Q: What does DFT-r2SCAN give for an In atom (bonded to 5 O and 1 H; to 6 O without the defect; 2.14 Å from the defect) at an O vacancy holding two H (charge +2; as one H on metal and a hydroxyl; the missing O was bonded to 2 In and 1 Ga; nearest metals Ga at 1.8 Å, In at 2.1 Å, In at 3.0 Å, Ga at 3.7 Å and Ga at 3.7 Å) in InGaZnO$_{4}$ with an amorphous structure (remark: not checked against measurements; a learned potential made the glass; without the cell's charged background, about 0.2 eV higher per unit of positive charge; with the core hole its sign may differ)?
A: The initial-state In 1s core-level binding energy shift relative to the In average in the defect-free film is 0.15 eV and the ΔE$_{B}$(In 1s, initial state) with respect to the same site in the defect-free cell is 0.65 eV.